* In7GaP4As4 [Pmm2], +0.8% biaxial strain in the (001) plane: PET-MAD-S 1.6 (machine-learned potential) volume per atom 26.5 Å³/atom
* cadmium indium scandium oxide (Cd2In3ScO8) [#166]: MACE-MPA-0 (machine-learned potential) volume per atom 14.2 Å³/atom
* alpha-Ta: SevenNet-l3i5 (machine-learned potential) B_0 197 GPa; vs measured: bulk modulus 192 GPa (bcc, single crystal, 300 K, adiabatic)
* InAsS2 [#187]: DFT-PBE volume per atom 24.2 Å³/atom